{"compound": "InGaZnO4 quenched into the amorphous state at 3 K ps⁻¹", "system": "O atom (neighbours Zn at 1.99 Å (which has 4 O), In at 2.04 Å (4 O), In at 2.10 Å (5 O); 2.31 Å from the defect) at an O vacancy (charge +2; the missing O was bonded to 2 In, 1 Ga and 1 Zn; nearest metals In at 2.3 Å, Zn at 2.4 Å, In at 2.4 Å, Ga at 2.7 Å and Zn at 3.2 Å), 1 eV smearing, energy calibration from the experimental ZnO peak position", "method": "r²SCAN with a full core hole", "remark": "not checked against measurements; a learned potential made the glass", "O K-edge XANES peak height (absolute cross section, peak 1 of 5) [Mb]": 0.31, "O K-edge XAS peak cross-section (peak 2 of 5) [Mb]": 1.00, "maximum cross-section of the 3rd of 5 peaks in the O K-edge absorption spectrum [Mb]": 0.77, "O K-edge absorption cross section at the 4th of 5 peaks [Mb]": 0.42, "O K-edge absorption cross section at the 5th of 5 peaks [Mb]": 0.38}
{"compound": "amorphous In-Ga oxide (In:Ga = 1:2)", "system": "O atom (neighbours Ga at 1.88 Å (which has 4 O), Ga at 1.94 Å (4 O), In at 2.23 Å (6 O), In at 2.31 Å (6 O)), defect-free, quenched sample 3, 1 eV broadening, energy scale calibrated to ZnO's measured peak", "method": "r²SCAN with a full core hole", "remark": "not checked against measurements; a learned potential made the glass", "O K-edge XANES peak height (absolute cross section, peak 1 of 2) [Mb]": 1.47, "O K-edge XAS peak cross-section (peak 2 of 2) [Mb]": 1.02}
{"compound": "a-GaZnO (Ga:Zn = 5:1)", "system": "O atom (of a hydroxyl; neighbours Ga at 1.86 Å (which has 4 O), Ga at 1.90 Å (5 O); H at 0.983 Å; 0.98 Å from the defect) at interstitial H (charge +1; as a hydroxyl; nearest metals Ga at 2.4 Å, Ga at 2.6 Å, Ga at 2.6 Å, Ga at 2.8 Å and Ga at 3.4 Å), 1 eV smearing, energy calibration from the experimental ZnO peak position", "method": "r²SCAN with a full core hole", "remark": "not checked against measurements; a learned potential made the glass; includes a lasting rearrangement of the glass", "height of the only peak in the O K-edge absorption cross-section [Mb]": 1.51}